DyFeSi3 in I4mm by DFT-r2SCAN => cell volume per atom 15.6 A^3/atom
Rh6Sn5Bi in P21/m, (021) surface by DFT-r2SCAN => γ_surf 1.31 J/m2
tetragonal Ag₂HgSiTe₄ in I-4, temperature: 600, carriers: holes, doping: 19 by AMSET, without screening, in r2SCAN with spin-orbit coupling => μp at 600 K from AMSET 21 cm² V⁻¹ s⁻¹, p-type Seebeck coefficient S (10¹⁹ cm⁻³, 600 K, AMSET) 394 μV/K, (S²σ)_max for hole doping (AMSET, T = 600 K) 12.5 μW/(cm K²)
monoclinic Ta₃SeS₈ in P2₁/m by r2SCAN, for the best-conducting or the mean polarisation => lowest plasmon energy (best-conducting or mean polarization) 0.95 eV
cubic CsWO₃ in Pm-3m by r2SCAN, for the best-conducting or the mean polarisation => lowest plasmon energy (best-conducting or mean polarization) 2.10 eV
monoclinic CaMgSnO₄ in P2₁/c by DFT-r2SCAN => formation energy from the elements -2.61 eV atom⁻¹
orthorhombic Tm₃Os in Pnma by DFT-r2SCAN (remark: 4f moments left out) => magnetic moment per atom 0.00 μB per atom
Li2Sr5Ca10Si4S18 in R-3m by r2SCAN+rVV10 => decomposition energy ΔEd (compound minus competing phases) 55 meV/atom
rhombohedral Hf₄TaMo₇ in R-3m by isotropic Eliashberg theory in PBEsol, with spin-orbit coupling => superconducting transition temperature from isotropic Eliashberg theory including spin-orbit coupling 0.0 K
monoclinic SrHf₃S₆ in C2/m by r2SCAN+rVV10 => smallest principal plasma frequency ħω_p 1.10 eV, ratio of the second-largest to the largest principal plasma energy 1, flat-surface solar absorptance 62 %, daylight transmittance at a film thickness of 10 nm 91 %, LSPR quality factor −ε′/ε″ (λ = 633 nm) 0.00, reflectivity at 633 nm 9 %
rhombohedral NaAgIn₂Se₄ in R-3m, temperature: 300 by DFT-r2SCAN => max. principal κL (300 K, BTE, r2SCAN) 1.09 W m⁻¹ K⁻¹, r2SCAN-BTE orientationally averaged lattice thermal conductivity at room temperature in the isotopically pure limit 0.90 W m⁻¹ K⁻¹, 4-phonon to total scattering rate ratio for heat-carrying modes (phonon BTE, r2SCAN, 300 K) 18.0 %, cutoff MFP giving half of the total lattice thermal conductivity at room temperature by the BTE with the r2SCAN meta-GGA 2.0 nm, lattice thermal conductivity κa at room temperature from r2SCAN BTE calculations 1.09 W m⁻¹ K⁻¹, b-axis lattice thermal conductivity at room temperature from the Boltzmann transport equation with r2SCAN 1.09 W m⁻¹ K⁻¹
rhombohedral ZnAlON in R3m, temperature: 300, grain: 20 by DFT-HSE06 => κL along the highest-κL direction (BTE, HSE06, 300 K) 55.80 W m⁻¹ K⁻¹, isotopically pure mean κL at room temperature (HSE06, BTE) 56.56 W m⁻¹ K⁻¹, HSE06-BTE ratio of four-phonon to total scattering for heat-conducting modes at room temperature 4.8 %, Λ at κ_cum/κL = 0.5 (HSE06 phonon BTE, 300 K) 95.4 nm, phonon thermal conductivity along a at room temperature from the BTE with HSE06 force constants 55.80 W m⁻¹ K⁻¹, κL along b at room temperature (BTE, HSE06) 55.80 W m⁻¹ K⁻¹
MgCdGeO4 in Pnma by DFT-HSE06 => formation energy from the elements -1.92 eV atom⁻¹
hexagonal IrSn in P6/mmm by DFT-r2SCAN => elastic shear modulus 86 GPa, elastic modulus 222 GPa
trigonal ScAlTeO₆ in P321 by DFT-r2SCAN => elastic shear modulus 97 GPa, elastic modulus 249 GPa
tetragonal Be₄As₂Te in I-4m2, temperature: 300 by DFT-r2SCAN => r2SCAN BTE lattice thermal conductivity along c at room temperature 10.71 W m⁻¹ K⁻¹, κL(isotopically pure)/κL(natural) − 1 (r2SCAN, 300 K) 4.0 %
Ca2InS3 in P-3m1, (10-12) surface by r2SCAN+rVV10 => γ_surf 0.37 J/m2
triclinic K₃NaZnP₁₄ in P1 by DFT-r2SCAN => magnetic moment per atom 0.00 μB per atom
MgSi4C4 in P-3m1 by r2SCAN+rVV10 => volumetric mass density 3.15 g/cm3, decomposition energy ΔEd (compound minus competing phases) 54 meV/atom, cohesive energy of the solid 6.00 eV atom⁻¹
monoclinic Ni₂RhIr₂ in C2/m by PBEsol, quasi-harmonic to first order => mean linear thermal expansivity at room temperature calculated with the PBEsol functional 7.8 ppm/°C, average linear thermal expansion coefficient from 300 to 1000 K calculated with PBEsol 8.5 ppm/°C, average Grüneisen parameter at room temperature (PBEsol) 2.20, PBEsol thermal pressure coefficient at room temperature 7.03 MPa/K
monoclinic vanadyl phosphate in C2 by r2SCAN+U => formation energy from the elements -2.37 eV atom⁻¹ [observed: VO(PO4) (phase not stated): formation enthalpy -1658.5 kJ/mol (298 K)]
tetragonal CuHg₂AlS₄ in I-4 by DD-r2SCANH with spin-orbit coupling => Eg^dir − Eg (DD-r2SCANH) 0.00 eV
rhombohedral CrRhF₆ in R-3, temperature: 300 by Boltzmann equation in the hybrid HSE06 => mean frequency-normalised phonon linewidth at room temperature from HSE06 Boltzmann transport 1.43 %, coherence (tunnelling) conductivity normalised to total κL at room temperature (HSE06 + BTE) 1.73 %
cubic Ta₃Co₂₀B₆ in Fm-3m by DFT-r2SCAN => cell volume per atom 10.0 A^3/atom
orthorhombic ordered Cd₀.₅Zn₀.₅Sb₂ in F222, (3 1 1) surface by r2SCAN+rVV10 => γ_surf 0.50 J/m2
monoclinic Ag₂HgGeTe₂S₂ in C2 by r2SCAN+rVV10 => volumetric mass density 6.34 g/cm3, decomposition energy ΔEd (compound minus competing phases) 47 meV/atom, cohesive energy of the solid 2.96 eV atom⁻¹
orthorhombic Zr₂VCo in Pnma by DFT-r2SCAN => bulk elastic modulus 107 GPa
ScSbS3 in Pnma by DFT-r2SCAN => formation energy from the elements -1.25 eV atom⁻¹
TaOCl2 in C2/m by DFT-HSE06 => calculated min. direct gap 1.90 eV, calculated energy gap including spin-orbit interaction 1.79 eV
hexagonal Os₂B in P6₃/mmc by DFT-PBEsol => magnetic moment per atom 0.00 μB per atom
hexagonal MnPd₇ in P-6m2 by DFT-r2SCAN => volumetric mass density 11.07 g/cm3, cohesive energy of the solid 4.16 eV atom⁻¹, DOS at EF 1.051 per eV per atom
orthorhombic TlInF₆ in Pmn2₁ by DFT-r2SCAN => elastic shear modulus 40 GPa, elastic modulus 102 GPa